formula & space group & system & functional & remark & ²⁷Al quadrupolar coupling constant [MHz] & EFG asymmetry (V$_{xx}$ − V$_{yy}$)/V$_{zz}$ & atomic spin population (Voronoi partitioning) [electrons] & N$_{s}$↑ − N$_{s}$↓ in the atom's PAW sphere [electrons] & p contribution to the site's PAW-sphere spin magnetisation [electrons] & d-projected spin magnetization within the atom's PAW sphere [electrons] \\
\hline
wurtzite AlN & P63mc & Si on Al's site next to a vacancy of Al, charge -1, spin 1/2, about C1 symmetry, nucleus: Al with 4 N at 1.87 to 1.90 Å, 1.87 Å from the atom with the most spin, the lower in isotropic coupling's size of 2 such & DFT-HSE06 & - & 3.70 & 0.60 & 0.002 & -0.003 & -0.005 & 0.005 \\
θ-aluminum(III) oxide & C2/m, No. 12 & Mg$_{Al}$–Si$_{Al}$ complex, charge +1, spin 1/2, on the Al site with 4 O at a mean 1.77 Å and the Al site with 6 O at a mean 1.93 Å, about C1 symmetry, nucleus: Al with 6 O at 1.87 to 1.96 Å, 1.96 Å from the atom with the most spin & DFT-HSE06 & HSE06, which gave the structure, may spread the hole too far & 4.59 & 0.38 & -0.006 & -0.002 & -0.004 & -0.002 \\